Task: estimate the HSE06 with spin–orbit coupling result for hole-type charge carriers in Ba2BiInSe5 (#36).
Answer: Seebeck coefficient at 900 K and a carrier concentration of 1e+18 cm⁻³ 665 uV/K, Seebeck coefficient at 900 K and a carrier concentration of 1e+19 cm⁻³ 467 uV/K, Seebeck coefficient at 900 K and a carrier concentration of 1e+20 cm⁻³ 270 uV/K and Seebeck coefficient at 900 K and a carrier concentration of 1e+21 cm⁻³ 89 uV/K

Q: What does r²SCAN+U and HSE06 give for Mn6OF11 (#8)?
A: The ε(0) is 8.

Q: What does r2SCAN give for IrPTe (P213) (at 600 K)?
A: The cutoff frequency for 50% of the phonon heat transport is 87 cm⁻¹ and the cutoff frequency for 90% of the phonon heat transport is 125 cm⁻¹.

Task: estimate the r2SCAN result for TiCuGe (#62).
Answer: plasma frequency along the a axis 3.0 eV, b-axis plasma energy 2.1 eV and c-axis plasma frequency 2.3 eV

Q: What does r²SCAN+rVV10 give for BaBAsS4 (#62) (temp. 600 K)?
A: The cubic anharmonicity of the forces at classical thermal amplitudes as a percentage of the harmonic term is 25, the 4ph percentage of the scattering rate of heat-carrying modes is 24 and the coherences' conductivity κC as a percentage of total lattice thermal conductivity is 21.

Task: estimate the r2SCAN result for delafossite PdRhO2.
Answer: dimensionless electron–phonon coupling (EPC) strength λ 0.12, proportion of the total e-ph coupling strength λ carried by the three lowest-lying branches 93 %, superconducting Tc 0.00 K, anisotropic Tc 0.00 K, phonon-enhanced Sommerfeld coefficient 1.5 mJ/(K² mol of formula units) and sum of the spin-up and spin-down DOS at the Fermi energy 0.14 per eV per atom

Task: estimate the r2SCAN result for Ba2SrSn2O7 (#139).
Answer: ε(0) 24

Task: estimate the r²SCAN+U result for NiPtF6 (R-3).
Answer: μ_0M_s 0.24 T
As measured, it has a saturation moment per atom of 0.136 μB (LiSbF6 type, 4.2 K, magnetization vs 1/H).

Task: estimate the r²SCAN+rVV10 result for KMgAs (P4/nmm) (at 300 K).
Answer: cubic anharmonicity of the forces at classical thermal amplitudes as a percentage of the harmonic term 19, 4ph percentage of the scattering rate of heat-carrying modes 11 and coherences' conductivity κC as a percentage of total lattice thermal conductivity 2

Task: estimate the r²SCAN with spin–orbit coupling result for negative charge carriers (e⁻) in KPrPdO3 (#12) (remark: The undoped crystal's own electrons and holes change the coefficient by 10 μV/K or more up to 10¹⁸ per cm³ at 600 K and up to 10¹⁹ at 900 K, and the second set's often at heavier doping and lower temperature too. Those values hang on the gap, and on giving electrons and holes the same relaxation time. r2SCAN usually makes a gap too narrow. In the DFT code and without spin-orbit coupling, HSE06 gives these bands a gap of 2.33 eV).
Answer: (S²σ/τ)_max at T = 300 K 26 ×10¹⁰ W/(m K² s), (S²σ/τ)_max at T = 600 K 50 ×10¹⁰ W/(m K² s) and (S²σ/τ)_max at T = 900 K 72 ×10¹⁰ W/(m K² s)

Q: What does r2SCAN give for ZnBe3O4 (#121) (temp. 300 K)?
A: The intragrain lattice thermal conductivity along a for a grain size of 100 nm is 19 W/m-K, the intragranular κ_lat along the b axis (grain size 100 nm) is 19 W/m-K and the c-axis lattice thermal conductivity of a single 100 nm grain is 18 W/m-K.

Task: estimate the r2SCAN result for BaSi2B2O8 (#62).
Answer: rms displacement of Ba along the a axis at 298 K 0.091 Å, rms displacement of Ba along the b axis at 298 K 0.076 Å, root-mean-square displacement of barium along the c axis at 298 K 0.081 Å, rms displacement of Si along the a axis at 298 K 0.065 Å, rms displacement of Si along the b axis at 298 K 0.059 Å and root-mean-square displacement of silicon along the c axis at 298 K 0.058 Å